Simulation summary

At the HSE06 level, pyrochlore In2Si2O7 shows a calculated widest gap near the Fermi level of 3.776 eV and a calculated gap between filled and empty levels of 3.776 eV.